- LiF (space group Fm-3m), pure shear stress on the (001) plane in the [110] direction: DFT-r2SCAN strain energy (at 21% shear strain) 65.4 meV/atom, strain energy (at 23.3% shear strain) 77.7 meV/atom, strain energy (at 24.5% shear strain) 84.1 meV/atom, strain energy (at 26.2% shear strain) 93.3 meV/atom, strain energy (at 28% shear strain) 102.1 meV/atom
- Al3Sc (space group Pm-3m), free-standing 0.71 nm thick (111) film, 3 atomic layers, with 3.5 O atoms/nm² adsorbed in an ordered layer on the top face, 300 K, current along [10-1]: PBEsol on rescaled r2SCAN geometries (remark: not checked against measurements; for the clean film: very sensitive to the Fermi level) ratio to the clean film's ballistic conductance (along the same crystal direction) 1.34